Compound, System, Functional, E_vac − E_CBM [eV]
WMoTe4, "2D sheet, +1.5% uniaxial strain in its plane, at right angles to a shortest lattice vector", GGA-PBE, 3.67